At the ωB97M-V//ωB97X-D3(BJ) level, the gas-phase dissociative ionization e⁻ + GeMe3(OSiH3) → GeMe3 + SiH3O⁺ (rearranged) + 2 e⁻ (remark: not checked against measurements) shows a thermochemical reaction threshold ΔE(0 K) of 10.93 eV.
At the HSE06 on r2SCAN+rVV10 geometries level, non-polar orthorhombic (Pbcn) HfO2 with La on 6.25% of the cation sites, Sc on 6.25% of the cation sites and compensating vacancies on 3.12% of the O sites (stress-free, one quasi-random Hf28La2Sc2O62 cell) (remark: not checked against measurements) shows a calculated E_gap (counting any defect levels) of 5.0 eV.
According to r2SCAN molecular dynamics, a recoiling C atom in SiC [F-43m] (bonded to 4 Si, 184-atom cell at 0 K, kicked along [0.75 0.4 1], 54° from pointing at a bonded neighbour, on a line that passes 1.0 Å from the C atom 2.9 Å ahead) (remark: not checked against measurements; run without spin, though a magnetic state lies lower) has a stored energy of the relaxed damage for a recoil energy of 27.1 eV of 11.53 eV.
According to harmonic transition-state theory on optB88-vdW//rev-vdW-DF2, the reaction Al(CH3CH(CH2)CH3)(N(CH3)2)* → Al(N(CH3)2)* + CH3CH(CH2)CH3* on Al/Sc-terminated Al3Sc(111) (remark: the same calculation in rev-vdW-DF2 missed its lab check on barriers; the barrier may be too low, as DFT didn't follow the whole path) has a lg(k_fwd/s⁻¹) at 200 °C of -2.4, a lg(k_fwd/s⁻¹) at 300 °C of 0.2, a lg(k_fwd/s⁻¹) at 400 °C of 2.1 and a base-10 logarithm of the per-site reverse rate constant in s⁻¹ at 300 °C and unit coverages of 5.5.
According to LAK on r2SCAN geometries, an In atom (with a share of the trapped electrons; neighbours O at 2.10, 2.17, 2.31 and 2.37 Å; nearest metal In at 2.78 Å; 2.68 Å from the defect) at interstitial H (charge -1; as a hydroxyl; nearest metals Ga at 2.5 Å, In at 2.7 Å, Ga at 2.8 Å, In at 3.1 Å and Ga at 3.3 Å) in a-In-Ga-O (cation ratio In:Ga = 1:1) (remark: such values missed their lab check, which had only other elements; a learned potential made the glass; it may ionize in a larger cell; metals trap two of the electrons, and in HSE06 such forms are almost never as stable as charge +1; includes a lasting rearrangement of the glass; the sign means little, as η is near 1) has a ¹¹⁵In quadrupolar coupling constant C_Q of -340 MHz and an EFG asymmetry parameter η of 0.85.
At the transition-state theory on r2SCAN+rVV10 (no better than guessing on published processes) level, the initial uptake of isopropoxodimethylaluminium with no inhibitor on W(110) (clean) vs. a-SiO2 (4.1 OH nm⁻²) (10 Pa precursor partial pressure) (remark: this method missed its lab check on sticking probabilities; first steps on ideal surfaces, not a film's selectivity; one patch of a glass that a learned potential made; the reference surface relaxed to a lower form; the slab has a lower form; this approach missed its lab check on selectivity; uptake on SiO2 may be too high; uptake on W(110) may be too high) shows a log10(R_W(110)/R_SiO2) for uptake at 150 °C of 0.0, a log10(R_W(110)/R_SiO2) for uptake at 250 °C of 0.0 and a log10(R_W(110)/R_SiO2) for uptake at 350 °C of 0.0.
According to PBEsol on rescaled r2SCAN geometries (VASP), Hf on Si's site at the extrinsic stacking fault on (111) in Si [Fd-3m] (charge q = 0, vs. the same site in the bulk crystal) (remark: not checked against measurements; a lower structure may be missing) has a site energy at 1.2 Å from the fault center (cubic stacking) of -0.723 eV and an E_site at d = 2.0 Å from the fault center (hexagonal layer) of -0.018 eV.
According to PBEsol ΔSCF on r2SCAN+rVV10 geometries, a Si atom (in C4H13N2Si; bonded to H and 2 N, and to N of the surface) of the adsorbed product of the step N-H* + SiH(NMe2)3 → N-SiH(NMe2)2* + HNMe2 on β-Si3N4 (0001) facet functionalized with NH2 at 6.0/nm² and NH at 6.0/nm² (adsorbed at an areal density of 0.67/nm²) (remark: not checked against measurements; the product may have lower forms) has a core-level Si 2p3/2 binding-energy shift (relative to Si bonded to H and 3 N in gaseous SiH(NMe2)3) of -1.08 eV.
According to r2SCAN-D4//ωB97X-D3(BJ), the gas-phase dissociative electron attachment e⁻ + InHEt2 → InHEt⁻ + C2H5 (remark: not checked against measurements) has a thermochemical reaction threshold ΔE(0 K) of 0.93 eV.
At the ωB97M-V//ωB97X-D3(BJ) level, the gas-phase dissociation Ru(MeCp)2 → Ru(MeCp) + MeCp (remark: not checked against measurements) shows a bond cleavage energy at 0 K of 5.86 eV.
According to harmonic transition-state theory on optB88-vdW//rev-vdW-DF2, the elementary step CH3OH* + * → CH2OH* + H* on tetragonal MoSi2(112) with Si termination (remark: the same calculation in rev-vdW-DF2 missed its lab check on barriers) has a lg(k_fwd/s⁻¹) at 200 °C of -4.4, a lg(k_fwd/s⁻¹) at 300 °C of -1.4, a lg(k_fwd/s⁻¹) at 400 °C of 0.7, a base-10 logarithm of the per-site reverse rate constant in s⁻¹ at 300 °C and unit coverages of -5.6 and a log10 of the reaction probability per gas-surface collision at 300 °C of -12.0.
According to B2GP-PLYP-D3(BJ)//ωB97X-D3(BJ), the gas-phase dissociative electron attachment e⁻ + MoCl5(SMe2) → MoCl4(SMe2)⁻ + Cl (remark: not checked against measurements) has a thermochemical reaction threshold ΔE(0 K) of -0.67 eV.